Q: What does DFT-r2SCAN give for a (11-20)-oriented surface of hexagonal Ca-La-Pt-In compound CaLaPt4In2 (space group P-6m2) (6.9 Å slab)?
A: The theoretical band gap is 0.00 eV.

Q: What does MACE-MPA-0 (machine-learned potential) give for indium at the zinc position (InZn) in monoclinic NSbSr2Zn (space group P21/m) (substituted fraction x = 1/8)?
A: The substitution energy is 0.86 eV.

Q: What does PBEsol+DMFT give for a (100)-oriented surface of monoclinic MgSnFeF6 (magnesium tin iron fluoride) (space group C2) (5.3 Å slab)?
A: The largest persistent d-electron local moment in the paramagnet is 3.918 μ_B and the largest instantaneous d-shell magnetic moment is 3.929 μ_B.

Task: estimate the DFT (LDA) result for a film, in (010) orientation, of Ru-Cu-Al compound Ru2CuAl3 (approx. thickness: 12 Å, orientation: {110} (parent cubic basis), substitution: Ir for outermost Ru).
Answer: near-Fermi-level density of states (DOS, window half-width ≈ 0.2 eV) 0.360 states/eV per atom

Q: What does BLYP give for orthorhombic ordered Na0.75Li0.25S (space group C222) (remark: doubtful)?
A: The mh* (harmonic average over directions) is 1.103 mₑ.

Task: estimate the PET-OMat-S (machine-learned potential) result for monoclinic La-Ag compound La5Ag4 (space group C2/m).
Answer: B0 40 GPa

Q: What does DFT-HSE06 give for tetragonal GeRh2SiSr2 (space group P4mm)?
A: The near-Fermi-level density of states (DOS, window half-width ≈ 0.4 eV) is 0.417 states/eV per atom.

Q: What does DFT-r2SCAN give for a neutral sulfur-on-selenium antisite defect (SSe) (site 3 of 7) in trigonal Pt3S3Se7Sn2 (space group P3m1) (45-atom supercell, referenced to the pure elements) (remark: doubtful: it includes the strain energy of another functional's geometry)?
A: The E_form is -0.23 eV.

Q: What does DFT (LDA) give for a (110)-oriented surface of orthorhombic SnGe2 (tin germanide) (space group Cmcm) (hydrogen-terminated film, 8.2 Å thick)?
A: The theoretical minimum direct band gap is 0.929 eV.

Q: What does DFT-PBEsol give for a neutral Pd vacancy (site 2 of 5) in CrPd14Ga (space group P4/mmm) (32-atom cell) (remark: doubtful)?
A: The cell spin magnetic moment is 5.763 μ_B.

Q: What does DFT-PBEsol give for hexagonal Y2NiAs2 (yttrium nickel arsenide) (space group P63/mmc)?
A: The second-order elastic constant C33 is 132.1 GPa, the second-order elastic constant C44 is 68.45 GPa, the polycrystalline Poisson's ratio ν (Hill average) is 0.276, the longitudinal acoustic velocity (polycrystalline average) is 5.236 km/s, the vt (polycrystal) is 2.912 km/s and the Debye temperature from elastic constants is 355.6 K.

Task: estimate the DFT-PBEsol result for Nb4Pt (space group C2/m).
Answer: atomic volume 16.8 Å3/atom

Task: estimate the DFT-HSE06 result for a film, in (0001) orientation, of Ru-Co compound Ru2Co5 (approx. thickness: 14 Å, orientation: {111} (parent cubic basis), substitution: Cu for outermost Ru).
Answer: WF 4.37 eV

Task: estimate the r²SCAN+SOC result for arsenic at the oxygen position (AsO) in a sheet of Cl4OOsTl (substituted fraction x = 1/4).
Answer: WF 6.59 eV

Q: What does HISS give for iron at the platinum position (FePt) in trigonal Zr-Pt-Au-Al compound Zr3Pt2AuAl3 (space group P31m) (substituted fraction x = 1/6)?
A: The near-Fermi-level density of states (DOS, window half-width ≈ 0.4 eV) is 0.245 states/eV per atom.

Q: What does DFT-PBEsol give for a neutral Sc vacancy in Sc2ZrO (space group Cmmm) (36-atom cell, from the pure elements)?
A: The E_form is 2.25 eV.